Calculated properties

orthorhombic Hf₂TiCu₃Ga₃ in Amm2 / DFT-r2SCAN / avg. distance from Ti to its 15 NNs 2.972 angstrom
Hf3TiCr2Si4 in Amm2 / DFT-PBEsol / avg. distance from Ti to its 15 NNs 2.945 angstrom